Simulation summary

slab of Al0.25Ga0.75N with Si3N4-covered polar faces, Al atom (bonded to 4 N at 1.85 to 1.95 Å; 4.3 Å from the defect's centre; 1.3 Å into the Al0.25Ga0.75N from the interface at the N face (000-1) of Al0.25Ga0.75N) at interstitial H (charge +1; 5.1 Å into the Al0.25Ga0.75N from the interface at the N face (000-1) of Al0.25Ga0.75N) in a stack by PBEsol ΔSCF on HSE06 geometries (remark: atoms' shifts narrowly missed their lab check; one small model of the interface; the frozen core made Al's shifts 12% off in test molecules) => Al 2p core-level shift (CLS) from the mean binding energy inside the Al0.25Ga0.75N in the absence of the defect 0.78 eV, initial-state contribution to the Al 2p core-level shift relative to the mean line position inside defect-free Al0.25Ga0.75N 0.72 eV, screening contribution to the Al 2p core-level shift, referenced to the average inside the Al0.25Ga0.75N without the defect 0.06 eV
TaBr5 adsorbed on Al-terminated Al3Ta(110) with 17.2 × 10¹⁴ atoms/cm² of predeposited Al, in-plane cell area 1.4 nm² by rev-vdW-DF2 (remark: this method missed its lab check on clean surfaces) => E_ads (negative if bound) -1.35 eV, ΔE_ads relative to the clean surface (positive = weaker adsorption) 1.01 eV
TiSi2 [Cmcm], interstitial C next to a vacancy of Ti by DFT (PBEsol) (remark: not checked against measurements; only metastable, as the same atoms are lower as a pair) => E_f − E_f,min for C sites, Ti-rich limit bounded by zero native defect formation energy 3.10 eV, E_f − E_f,min for C sites, Si-rich limit bounded by zero native defect formation energy 0.08 eV, ΔEf relative to the most stable C site (midpoint chemical potentials) 1.20 eV
c-CH(CH3)CH2CH2CH2CH2 adsorbed on HfSi(210) with Si termination (cell axes b < c < a) by r2SCAN+rVV10//rev-vdW-DF2 (remark: the same calculation in rev-vdW-DF2 missed its lab check) => E_ads (negative if bound) -0.69 eV, formation energy w.r.t. CH4(g) + H2(g) 3.86 eV
substitutional Cu on Al sites at the RhAl(110)/O-terminated α-quartz SiO2(0001) coincidence interface, one impurity atom per 1.25 nm², near-coincidence match of 10:6 surface cells, in-plane rotation 0°, misfit accommodated by straining SiO2 0.9% and -1.1% by DFT (PBEsol) (remark: not checked against measurements; an idealized interface, with no sites tried inside the SiO2; the partner has distorted) => energy change on moving the solute from a substitutional site in bulk RhAl to the most stable segregation site 0.72 eV
beta-Si3N4 [P63/m], Os on Si's site, charge -1, spin 1/2, about Cs symmetry, nucleus: Si with 4 N at 1.68 to 1.76 Å, 2.97 Å from the atom with the most spin, mean of 2 alike by DD-PBE0 on HSE06 geometries (remark: the isotropic part lacks core polarization) => Si-29 contact hyperfine constant -24.1 MHz, anisotropic HF interaction constant b for ²⁹Si (defined by A∥ = a + 2b) -1.27 MHz
H abstraction from CH3CH(CH3)OH* forming CH3C(CH3)OH* and H* on Ir(111) functionalized with 3.1 acac per nm², 1.61 nm² cell, acac: acetylacetonate by r2SCAN+rVV10//rev-vdW-DF2 (remark: the same calculation in rev-vdW-DF2 missed its lab check on clean surfaces' barriers; the layer has a lower arrangement that the search missed; the layer rearranges into a higher form than its reference, and a lower one may exist; the search may have missed a lower arrangement of the layer; a lower path, on which other bonds change too, may exist; the barrier may be too low, as DFT didn't follow the whole path) => Ea from the adsorbed reactant 2.00 eV, apparent activation energy relative to the gas-phase reactant 1.20 eV
amorphous Ga-Zn mixed oxide with a molar Ga-to-Zn ratio of 1:5, Zn atom (with a share of the trapped electrons; neighbours O at 2.03, 2.05 and 2.05 Å; nearest metal Zn at 2.54 Å; 1.27 Å from the defect) at an O vacancy (charge 0; the missing O was bonded to 4 Zn; nearest metals Zn at 1.3 Å, Zn at 1.7 Å, Zn at 1.8 Å, Zn at 2.9 Å and Zn at 3.5 Å) by DFT (r2SCAN) (remark: such values missed their lab check; a learned potential made the glass) => zinc-67 quadrupolar coupling C_Q 15.7 MHz, quadrupole asymmetry parameter η 0.51
amorphous Ga-Zn mixed oxide with a molar Ga-to-Zn ratio of 1:1, O atom (bonded to 1 Ga and 2 Zn; 3.59 Å from the defect) at an O vacancy with one H 2.8 Å away (charge -1; as H on metal; the missing O was bonded to 2 Ga and 1 Zn; the metals nearest to the vacant site are Ga at 1.5 Å, Zn at 1.9 Å, Ga at 2.1 Å, Zn at 3.3 Å and Ga at 3.4 Å) by DFT (r2SCAN) (remark: not checked against measurements; a learned potential made the glass; metals trap two of the electrons; without the cell's charged background, about 0.2 eV higher per unit of positive charge; with the core hole its sign may differ) => O 1s BE shift (initial state only) vs. mean O BE of the defect-free film -0.31 eV, defect-induced initial-state shift in the O 1s binding energy of the same atom -0.04 eV
hexagonal-phase La2O3(0001), bare, band of the antisymmetric C-H stretch of CH3 bonded to Si (the higher in wavenumber of 2 such; one mode per cell) at the reacting site after the step SiMe3(NMe2) → SiMe3* + NMe2*, in-plane cell area of 1.2 nm² by rev-vdW-DF2 (remark: the product may have lower forms) => d_avg of the bonds involved in the stretching mode 1.100 angstrom
surface-hydroxylated m-ZrO2(-111) (4.5 OH_br/nm²), surface O atom (bonded to 3 Zr, and to Hf of the adsorbate; 1.0 Å below the adsorbate-free surface's top heavy atom; one of 2 alike) beside the adsorbed product of the step O-H* + O-Hf(NEtMe)3* → (O)2Hf(NEtMe)2* + HNEtMe (earlier: Hf(NEtMe)4 binds at O-H and loses NEtMe as HNEtMe), adsorbate coverage of 0.75 per nm² by r2SCAN+rVV10 (remark: the product may have lower forms) => distance from O to its nearest bonded Zr neighbour 2.13 angstrom, length of the longest oxygen–zirconium bond 2.36 angstrom, O–Hf bond length to the adsorbate 2.46 angstrom
B- and P-doped silica glass with B:P:Si = 3:2:14 (simulated as Si28B6P4O75), reaction P-O + HCl → P-Cl + H-O of one molecule with one P-O bond, one 1.56 Å bond selected for a low-lying TS, attacked P [4 O], leaving O [1 P, 1 Si], angle 134° to the bond, reactant complex by r2SCAN+rVV10 (remark: the glass is a bond-switching model) => Bader atomic charge Q of the attacked phosphorus centre 3.78 e, Bader charge q(O) of the leaving atom -1.59 e, Bader charge on the Cl atom of the molecule -0.46 e, partial charge (Bader) on the transferred H 0.43 e
hydroxyl-terminated monoclinic HfO2 (-111) (terminal OH: 2.3 nm⁻², bridging OH: 2.3 nm⁻², H2O: 2.3 nm⁻²), O atom (bonded to 2 H, and to Hf of the surface; donating an H bond to O) of intact adsorbed H2O, adsorbate coverage of 0.76 per nm² by r2SCAN+rVV10 => distance from O to its nearest bonded H neighbour 0.97 angstrom, length of the longest oxygen–hydrogen bond 1.01 angstrom, oxygen–hafnium bond distance to the surface 2.28 angstrom, H···O hydrogen-bond length (as donor) 1.62 angstrom, vertical position with respect to the top non-H surface atom prior to adsorption 0.2 angstrom
GaAlAs2 (P-4m2) with a substitutional Si concentration of 6.8×10²⁰/cm³ (3.12% of As lattice sites), ordered alloy, neutral dopants in a periodic supercell, undoped r2SCAN lattice parameters by DFT (r2SCAN) (remark: the same calculation in HSE06 missed its lab check) => relative change in the optical effective mass due to spin-orbit coupling for the undoped host at the same hole density in the rigid-band approximation 23 %
P at the coincidence interface of Cu(111) with N-terminated wurtzite AlN(000-1), substituting on the most compressed Cu site, one solute atom per 0.72 nm², matched at 13:9 surface cells, rotated by 13.9°, AlN strained by -2.2% and -2.2% by DFT (r2SCAN) (remark: not checked against measurements; an idealized interface, with no sites tried inside the AlN; the cell's two interfaces act on each other across the thin layer) => energy of the segregated solute minus that of the solute on a substitutional site in bulk Cu -0.39 eV
zincblende Si0.5Ge0.5, cobalt on the silicon site, an ordered alloy, charge 0, spin 1/2, about C3v symmetry, nucleus: Ge with 1 Co at 2.35 Å and 3 Si at 2.40 Å, 2.35 Å from the atom with the most spin by hybrid DFT (HSE06) (remark: may be spin-contaminated; the isotropic part lacks core polarization) => germanium-73 hyperfine tensor eigenvalue closest to zero -26.7 MHz, intermediate-magnitude principal value of the ⁷³Ge hyperfine tensor -26.7 MHz, largest-magnitude principal value of the ⁷³Ge hyperfine tensor -32.2 MHz